DFT results

Calculations on the Zn-Zn pair (Zn<sub>Ga</sub>–Zn<sub>Ga</sub>) in gallium(III) phosphide (charge -1, spin 1/2, about C2v symmetry, nucleus: Ga with 4 P at 2.36 to 2.38 Å, 5.91 Å from the atom with the most spin, mean of 2 alike) with HSE06 (remark: probably depends on the cell's size; rough, as it's sensitive to the k-mesh; the isotropic part lacks core polarization) yield a principal ⁶⁹Ga hyperfine value (smallest in size) of -6.22 MHz, a principal ⁶⁹Ga hyperfine value (middle in size) of -19.9 MHz and a principal ⁶⁹Ga hyperfine value (largest in size) of -20.6 MHz.
Calculations on In on Ga's site next to Li on Ga's site in beta-Ga2O3 (C2/m) (charge -1, spin 1/2, on the Ga site with 4 O at a mean 1.84 Å and the Ga site with 6 O at a mean 2.00 Å, about C1 symmetry, nucleus: Ga with 6 O at 1.92 to 2.07 Å, 1.98 Å from the atom with the most spin) with HSE06 (remark: the isotropic part lacks core polarization) yield a principal ⁶⁹Ga hyperfine value (smallest in size) of -70.4 MHz, a principal ⁶⁹Ga hyperfine value (middle in size) of -70.7 MHz and a principal ⁶⁹Ga hyperfine value (largest in size) of -72.8 MHz.
Calculations on Pd substituting for Ga (Pd<sub>Ga</sub>) in gallium(III) arsenide (charge 0, spin 3/2, about Td symmetry, nucleus: Ga with 4 As at 2.45 Å, 6.92 Å from the atom with the most spin, mean of 12 alike) with HSE06 (remark: the ground state is unsure; the isotropic part lacks core polarization) yield a principal ⁶⁹Ga hyperfine value (smallest in size) of 0.45 MHz, a principal ⁶⁹Ga hyperfine value (middle in size) of 0.45 MHz and a principal ⁶⁹Ga hyperfine value (largest in size) of 0.93 MHz.
Calculations on the Al-Mg pair (Al<sub>Ga</sub>–Mg<sub>Ga</sub>) in gallium(III) nitride (charge 0, spin 1/2, about C1 symmetry, nucleus: Ga with 4 N at 1.91 to 1.96 Å, 1.91 Å from the atom with the most spin, the higher in isotropic coupling's size of 2 such) with HSE06 (remark: may not be the lowest state of this charge; not fully relaxed; the cell is far too small for this state; the isotropic part lacks core polarization) yield a principal ⁶⁹Ga hyperfine value (smallest in size) of -33.2 MHz, a principal ⁶⁹Ga hyperfine value (middle in size) of -34.8 MHz and a principal ⁶⁹Ga hyperfine value (largest in size) of -35.3 MHz.
Calculations on the C-Ga pair (C<sub>N</sub>–Ga<sub>Al</sub>) in aluminum nitride (charge 0, spin 1/2, about C1 symmetry, nucleus: Ga with 1 C at 1.93 Å and 3 N at 1.95 to 1.96 Å, part of the defect, 1.93 Å from the atom with the most spin) with HSE06 (remark: the isotropic part lacks core polarization) yield a principal ⁶⁹Ga hyperfine value (smallest in size) of -96.9 MHz, a principal ⁶⁹Ga hyperfine value (middle in size) of -102 MHz and a principal ⁶⁹Ga hyperfine value (largest in size) of -104 MHz.